Computed values

Calculations on the (101) surface of MnRh5In4 (space group P4/mmm) (6.2 Å film) with HSE06 hybrid DFT yield a net spin moment of 0.5 Bohr magnetons per atom. With r2SCAN meta-GGA, we obtain for a MnRuNiGa(110) slab (space group No. 216) (8.3 Å film) a net spin moment of 1.1 Bohr magnetons per atom. Calculations on the (110) surface of Nb4Mo3Cr (space group P4/mmm) (4.5 Å film) with HSE06 hybrid DFT yield a net spin moment of 0.5 Bohr magnetons per atom. Calculations on the (010) surface of Mn2ZrWO8 (space group Cmmm) (7.0 Å film) with DFT (PBEsol) (remark: not the ground state) yield a net spin moment of 0.7 Bohr magnetons per atom. Calculations on L21 GdAu2In with r2SCAN meta-GGA yield a net spin moment of 1.8 Bohr magnetons per atom. With r2SCAN meta-GGA, we obtain for MnFe3Zn2Al2 (space group No. 69) a net spin moment of 1.3 Bohr magnetons per atom. Calculations on a Pt2NiAg(11-20) slab (space group No. 166) (6.8 Å film) with DFT (PBEsol) yield a net spin moment of 0.3 Bohr magnetons per atom. With DFT (PBEsol), we obtain for a Fe2Al(100) slab (space group No. 139) (7.2 Å film) a net spin moment of 1.5 Bohr magnetons per atom. Calculations on Mo2InGaO8 (space group Imm2) with r2SCAN meta-GGA yield a net spin moment of 0.2 Bohr magnetons per atom. Calculations on a UCuSb2(101) slab (space group No. 129) (3.9 Å film) with PBEsol+SOC yield a net spin moment of 0.6 Bohr magnetons per atom. With r2SCAN+rVV10, we obtain for the (11-20) surface of LaFe2Si (space group R-3m) (6.1 Å film) a net spin moment of 1.2 Bohr magnetons per atom. With PBEsol+SOC, we obtain for the (11-20) surface of CoAuIn (space group P3m1) (4.4 Å film) a net spin moment of 0.5 Bohr magnetons per atom. Calculations on a (0001) film of Pt2Au (about 14 Å thick ({111} on the underlying cubic axes), with Ni for the outermost Pt) with DFT-LDA yield a net spin moment of 0.0 Bohr magnetons per atom. With DFT-LDA, we obtain for a LiVTiSe4(010) slab (space group No. 8) (6.9 Å film) a net spin moment of 0.2 Bohr magnetons per atom. Calculations on CaVAs2O8 (space group No. 12) with r2SCAN meta-GGA yield a net spin moment of 0.1 Bohr magnetons per atom. With HSE06 hybrid DFT, we obtain for a MnRh2Ga(110) slab (space group No. 225) (6.3 Å film) a net spin moment of 1.3 Bohr magnetons per atom. With LDA+U, we obtain for SrMgCuF8 (space group No. 8) a net spin moment of 0.1 Bohr magnetons per atom. Calculations on a Cs2CrF6(110) slab (space group No. 225) (9.4 Å film) with r2SCAN meta-GGA yield a net spin moment of 0.2 Bohr magnetons per atom. Calculations on a PbMn2O6(11-20) slab (space group No. 162) (9.8 Å film) with DFT (PBEsol) (remark: not the ground state) yield a net spin moment of 0.4 Bohr magnetons per atom. With TM, we obtain for a ScMnSi(100) slab (space group No. 129) (9.4 Å film) a net spin moment of 0.7 Bohr magnetons per atom. Calculations on Co3Ni2Ag3 (space group No. 65) with vdW-DF-C09 yield a net spin moment of 0.8 Bohr magnetons per atom. With DFT (PBEsol), we obtain for a Mn2Ga2Si(0001) slab (space group No. 164) (14.9 Å film) a net spin moment of 0.7 Bohr magnetons per atom. With HISS, we obtain for a Rb3CrH6(110) slab (space group No. 225) (9.3 Å film) a net spin moment of 0.3 Bohr magnetons per atom. With HSE06 hybrid DFT, we obtain for a Cr2AgS4(001) slab (space group No. 12) (10.5 Å film) a net spin moment of 0.4 Bohr magnetons per atom.